First-principles data

Compound  Space group  Functional  Result
magnesium nickel oxide (MgNi4O8)  R-3m  r²SCAN+U  swelling on filling with Li 0.7 %; mean voltage on filling with Li 3.95 V; energy above rivals once filled with Li 29 meV per atom; Li atoms taken up per formula unit 1; mean binding energy of Li in the voids 3.95 eV
nickel vanadium oxide (Ni2V2O7)  P21/c  r²SCAN+U  swelling on filling with Li 2.6 %; mean voltage on filling with Li 1.97 V; energy above rivals once filled with Li 87 meV per atom; Li atoms taken up per formula unit 1; mean binding energy of Li in the voids 1.97 eV
beta-NiUO4  -  r²SCAN+U  swelling on filling with Li 3.4 %; mean voltage on filling with Li 2.56 V; energy above rivals once filled with Li 51 meV per atom; Li atoms taken up per formula unit 1; mean binding energy of Li in the voids 2.56 eV
murdochite-type Ni6MnO8  -  r²SCAN+U  swelling on filling with Li 1.0 %; mean voltage on filling with Li 2.67 V; energy above rivals once filled with Li 16 meV per atom; mean binding energy of Li in the voids 2.67 eV
potassium uranium oxide (K3U4O12)  Im-3m  r2SCAN  swelling on filling with Li 1.6 %; mean voltage on filling with Li 2.48 V; mean binding energy of Li in the voids 2.48 eV; energy above rivals once filled with Li 28 meV per atom